Calculated properties

compound, system, functional, remark, result
"(CH3)3CNH2* → CH3C(CH2)(CH3)NH2* + H* step on ruthenium(0001) carrying 1.9 preadsorbed 1,3-cyclohexadiene (chd) molecules per nm²", "1.59 nm² cell, chd: 1,3-cyclohexadiene", r2SCAN+rVV10//rev-vdW-DF2, the same calculation in rev-vdW-DF2 missed its lab check on clean surfaces' barriers, activation barrier from the adsorbed reactant 0.67 eV
H elimination from the amidinate complex Ir(Me-amd)(CO)2* to Ir(CH3NC(CH3)NCH2)(CO)2* + H* on the Si-covered (7.4 per nm²) (111) face of iridium, "1.61 nm² cell, Me-amd: N,N'-dimethylacetamidinate", rev-vdW-DF2, this method missed its lab check on clean surfaces' barriers; the surface itself rearranges, activation barrier from the adsorbed reactant 1.15 eV; energy of the transition state relative to the gas-phase reactant -1.87 eV
reaction Al(Me-amd)(CH3)2* → Al(Me-amd)(CH3)* + CH3* on Al/Cu-terminated η2-CuAl(001) (axes b < c < a), "Me-amd: N,N'-dimethylacetamidinate", r2SCAN+rVV10//rev-vdW-DF2, the same calculation in rev-vdW-DF2 missed its lab check, activation barrier from the adsorbed reactant 0.34 eV; energy of the transition state relative to the gas-phase reactant -1.64 eV
C–SiI bond scission in cyclo[CH(SiI)CHCHCHCH]* giving (Cp)* + SiI* on Mo/Si-terminated tetragonal MoSi2(110), -, r2SCAN+rVV10//rev-vdW-DF2, "the same calculation in rev-vdW-DF2 missed its lab check; the saddle has no imaginary mode on a rigid slab; the barrier may be too low, as DFT didn't follow the whole path; a much lower path may exist", activation barrier from the adsorbed reactant 1.28 eV
"EtCp ligand dissociation, Al(CH3CH(CH2)CH3)2(EtCp)* → Al(CH3CH(CH2)CH3)2* + (EtCp)*, on the Al-terminated NiAl(100) surface", -, rev-vdW-DF2, "this method missed its lab check; a bond is so stretched that an adsorbate may be little more than its pieces; an adsorbate's ring lies on the surface, and has nearly left its metal; the path may not begin at the reactant's pose; further bonds break past the saddle", activation barrier from the adsorbed reactant 0.61 eV
reaction Mo(CH2CHCH2)Cp(CO)2* → Mo(CH2CHCH2)Cp(CO)* + CO* on Mo(110) precovered with 9.1 CO per nm², surface cell area 1.75 nm², optB88-vdW//rev-vdW-DF2, the same calculation in rev-vdW-DF2 missed its lab check on clean surfaces' barriers, "activation barrier from the adsorbed reactant 1.70 eV; energy of the transition state less that on the clean surface, both relative to the gas 3.44 eV"
reaction Rh(EtCp)(chd)* → Rh(chd)* + (EtCp)* on Rh(111) precovered with 7.6 O per nm², "1.57 nm² cell, chd: 1,3-cyclohexadiene", rev-vdW-DF2, "this method missed its lab check on clean surfaces' barriers; the layer rearranges into a lower form than its reference; includes a transfer of charge that depends on the cell, and is probably overstated; the layer has a lower arrangement that the search missed; counts from the reactant's rearranged layer; the top may be too high, as its layer is in a higher form than the reactant's; the search may have missed a lower arrangement of the layer; DFT didn't follow the whole path", activation barrier from the adsorbed reactant 1.27 eV
Rh(CH2CHCH2)(CO)2* → Rh(CH2CHCH2)(CO)* + CO* on Al/Rh-terminated RhAl(110) with 15.8 Rh/nm² preadsorbed, surface cell area 1.01 nm², rev-vdW-DF2, this method missed its lab check on clean surfaces' barriers; it may split as it lands, activation barrier from the adsorbed reactant 0.15 eV
CH3CNHCH3* → CH3CNHCH2* + H* on Co/Si-terminated CoSi2(110), -, RPBE//rev-vdW-DF2, -, activation barrier from the adsorbed reactant 1.06 eV
reaction Cu(P(CH3)3)(acac)* → Cu(CH3C(O)CHC(CH2)O)(P(CH3)3)* + H* on Al-terminated θ-CuAl2(001) precovered with 5.5 CH3 per nm², "1.83 nm² cell, acac: acetylacetonate", r2SCAN+rVV10//rev-vdW-DF2, "the same calculation in rev-vdW-DF2 missed its lab check on clean surfaces' barriers; the surface itself rearranges; the layer rearranges into a higher form than its reference, and a lower one may exist; it may split as it lands", activation barrier from the adsorbed reactant 1.54 eV
"elementary step Si3H8* → SiH3SiH2* + SiH3* on NiSi(111) (Ni/Si termination) precovered with 1.3 N,N'-diisopropylacetamidinate per nm²", "1.54 nm² cell, iPr-amd: N,N'-diisopropylacetamidinate", rev-vdW-DF2, "this method missed its lab check on clean surfaces' barriers; an adsorbed state may be short-lived; only a state on top of the layer, and a chemisorbed one may have been missed; it may split as it lands; the layer rearranges into a higher form than its reference, and a lower one may exist", activation barrier from the adsorbed reactant 0.51 eV
reaction HfH(NH2)(Cp)* → HfH(Cp)* + NH2* on Hf/N-terminated HfN(100), -, optB88-vdW//rev-vdW-DF2, the same calculation in rev-vdW-DF2 missed its lab check, activation barrier from the adsorbed reactant 1.25 eV
"elementary step Al(N(CH3)2)3(ads) → Al(N(CH3)2)2(ads) + N(CH3)2(ads) on Ru-precovered RuAl(100) (Al termination, 22.3 Ru nm⁻²)", surface cell area 1.61 nm², r2SCAN+rVV10//rev-vdW-DF2, the same calculation in rev-vdW-DF2 missed its lab check on clean surfaces' barriers; the program warned about an electronic state; the search may have missed a lower arrangement of the layer, "activation barrier from the adsorbed reactant 0.74 eV; energy of the transition state relative to the gas-phase reactant -4.10 eV; energy of the transition state less that on the clean surface, both relative to the gas -1.92 eV"
reaction SiOCH3* → CH3O* + Si* on Si-terminated ZrSi2(021) (axes c < a < b), -, r2SCAN+rVV10//rev-vdW-DF2, the same calculation in rev-vdW-DF2 missed its lab check, activation barrier from the adsorbed reactant 1.28 eV
"Cl loss from SiClI2* to give SiI2* and Cl* on Si-terminated C49-TiSi2(021) (a axis shortest, b axis longest)", -, RPBE//rev-vdW-DF2, the surface itself rearranges; an adsorbate has partly split, activation barrier from the adsorbed reactant 0.62 eV
the reaction Ni(tmeda)Cl2* → Ni(tmeda)Cl* + Cl* on Al-terminated Ni2Al3(10-11), tmeda: tetramethylethylenediamine, r2SCAN+rVV10//rev-vdW-DF2, "the same calculation in rev-vdW-DF2 missed its lab check; may be bound too weakly, as this method favours another spin; it probably has a faster way to split", activation barrier from the adsorbed reactant 0.04 eV; energy of the transition state relative to the gas-phase reactant -4.43 eV